First-principles data

Task: estimate the RPBE result for FeCo (space group No. 221) (pure shear stress on the (110) plane in the [1-11] direction).
Answer: shear stress (true) at 1.4% applied shear strain 0.93 GPa, shear stress (true) at 3.5% applied shear strain 2.37 GPa, shear stress (true) at 7% applied shear strain 4.59 GPa, shear stress (true) at 10.5% applied shear strain 6.48 GPa, shear stress (true) at 14% applied shear strain 7.87 GPa and shear stress (true) at 17.5% applied shear strain 8.47 GPa

Q: What does PBEsol give for RuSi (space group No. 221) (pure shear stress on the (112) plane in the [11-1] direction)?
A: The shear stress (true) at 1.4% applied shear strain is 1.81 GPa, the shear stress (true) at 3.5% applied shear strain is 4.66 GPa, the shear stress (true) at 7% applied shear strain is 9.27 GPa and the shear stress (true) at 10.5% applied shear strain is 13.3 GPa.

Task: estimate the PBEsol result for VSi₂ (space group No. 180) (C40 structure, (11-21)[-12-1-3] shear, all other stress components relaxed).
Answer: shear stress (true) at 21% applied shear strain 22.5 GPa, shear stress (true) at 24.5% applied shear strain 22.1 GPa and shear stress (true) at 28% applied shear strain 20.0 GPa

Task: estimate the RPBE result for SiC (space group No. 216) (pure shear stress on the (001) plane in the [110] direction).
Answer: shear stress (true) at 21% applied shear strain 41.2 GPa, shear stress (true) at 24.5% applied shear strain 44.4 GPa, shear stress (true) at 26.7% applied shear strain 45.0 GPa, shear stress (true) at 28% applied shear strain 44.9 GPa, shear stress (true) at 28.9% applied shear strain 44.4 GPa and shear stress (true) at 29.8% applied shear strain 43.1 GPa

Task: estimate the PBEsol result for NbN (space group No. 225) ([1-10] shear on (110) at fixed hydrostatic p = 8 GPa, other σ_ij relaxed, σ and ε taken with respect to the unsheared state at p) (remark: in r2SCAN the structure is unstable, or nearly so, even before it's strained).
Answer: shear stress (true) at 21% applied shear strain 32.0 GPa and shear stress (true) at 24.5% applied shear strain 25.7 GPa

Task: estimate the RPBE result for an ordered alloy with In on 1 of 16 Ge sites in Ge (space group Fd-3m) (neutral Ge15In cell of symmetry F-43m, in shear on (111) along [11-2], other stresses relaxed).
Answer: shear stress (true) at 1.4% applied shear strain 0.34 GPa, shear stress (true) at 3.5% applied shear strain 0.88 GPa, shear stress (true) at 7% applied shear strain 1.71 GPa, shear stress (true) at 10.5% applied shear strain 2.51 GPa, shear stress (true) at 14% applied shear strain 3.17 GPa and shear stress (true) at 17.5% applied shear strain 3.72 GPa

Task: estimate the PBEsol result for HfN (space group Fm-3m) (in shear on (111) along [11-2], other stresses relaxed).
Answer: shear stress (true) at 1.4% applied shear strain 2.80 GPa, shear stress (true) at 3.5% applied shear strain 6.93 GPa, shear stress (true) at 7% applied shear strain 13.3 GPa, shear stress (true) at 10.5% applied shear strain 19.7 GPa, shear stress (true) at 14% applied shear strain 25.6 GPa and shear stress (true) at 17.5% applied shear strain 30.7 GPa